CoNiZrSi2 in F222 by PET-OMat-S (machine-learned potential) => min. optical phonon freq. at Γ (imag. as negative) 104.7 cm-1
Hf3Sb4 in I4/mmm by PET-OMAD-S (machine-learned potential) => min. optical phonon freq. at Γ (imag. as negative) 57.16 cm-1
Cs2CaCd2S4 in C2/m by PET-OMAD-S (machine-learned potential) => min. optical phonon freq. at Γ (imag. as negative) 41.86 cm-1
4H-Ge in P63/mmc by Tersoff (force field) => min. optical phonon freq. at Γ (imag. as negative) 75.35 cm-1
CsKZn2As2 in P-3m1 by r2SCAN => min. optical phonon freq. at Γ (imag. as negative) 45.97 cm-1
CsHTe in P21/m by PBEsol+D4 => min. optical phonon freq. at Γ (imag. as negative) 13.34 cm-1, average high-frequency dielectric constant 3.732, directionally averaged long-wavelength refractive index 1.932
TlVN2 in Fd-3m by SG4 => min. optical phonon freq. at Γ (imag. as negative) -154.1 cm-1, birefringence Δn (ne − no) 0.000
trigonal Se in P3121, +4.5% uniaxial strain along [11-20] by MACE-MPA-0+D3(BJ) (machine-learned potential) => min. optical phonon freq. at Γ (imag. as negative) 80.24 cm-1
GeSiO4 in P-421m, -0.8% biaxial strain parallel to (100) by PBEsol => min. optical phonon freq. at Γ (imag. as negative) 181.9 cm-1, average high-frequency dielectric constant 3.858, directionally averaged long-wavelength refractive index 1.964
NbRh7 in Fm-3m by GFN1-xTB (tight binding) => min. optical phonon freq. at Γ (imag. as negative) 103.7 cm-1
Ta2CrAg in P4/mmm by MACE-MPA-0 (machine-learned potential) (remark: doubtful: it relaxed to a cell whose proportions differ from the given one's by over 8%) => min. optical phonon freq. at Γ (imag. as negative) 63.33 cm-1
Li2GeSe3 in Cm by MACE-MPA-0 (machine-learned potential) => min. optical phonon freq. at Γ (imag. as negative) 35.32 cm-1
C2H4Sb4 in Cc, pressurized to 4.5 GPa by rVV10 => min. optical phonon freq. at Γ (imag. as negative) 57.78 cm-1
CsKGe2P2 in P3m1 by PBEsol => min. optical phonon freq. at Γ (imag. as negative) 50.48 cm-1, optical absorption threshold at 10 per micron 1.766 eV, reflectivity R(λ = 589 nm) 36.31 %, RI at 589 nm 3.854, extinction coefficient κ (λ = 589 nm) 0.801, RI at 193 nm 1.258
C3H20N4Se10 in Fmm2 by SevenNet-l3i5+D3(BJ) (machine-learned potential) (remark: doubtful: it relaxed to a cell whose proportions differ from the given one's by over 8%) => min. optical phonon freq. at Γ (imag. as negative) 24.74 cm-1
K2FeO4 in Cmcm by PET-OMat-S (machine-learned potential) => min. optical phonon freq. at Γ (imag. as negative) 37.46 cm-1
Ir4AgCu in Amm2 by PET-OMat-S (machine-learned potential) => min. optical phonon freq. at Γ (imag. as negative) 90.55 cm-1
HfTiNbSn in P4mm by PBEsol => min. optical phonon freq. at Γ (imag. as negative) 126.9 cm-1
SrCaS4 in C2/m by MACE-MPA-0 (machine-learned potential) => min. optical phonon freq. at Γ (imag. as negative) 49.21 cm-1
C20H8N2S4 in P21 by rVV10 => min. optical phonon freq. at Γ (imag. as negative) 19.22 cm-1
AuSnSb in F-43m by LDA => min. optical phonon freq. at Γ (imag. as negative) 95.87 cm-1
Sr2Mg3GaSn4 in P-4m2 by PET-MAD-S 1.6 (machine-learned potential) => min. optical phonon freq. at Γ (imag. as negative) 20.85 cm-1
Cr3AlN2 in P63/mmc by SevenNet-l3i5 (machine-learned potential) => min. optical phonon freq. at Γ (imag. as negative) -223.0 cm-1
LaPd3 in P63/mmc by MACE-MPA-0 (machine-learned potential) => min. optical phonon freq. at Γ (imag. as negative) 50.89 cm-1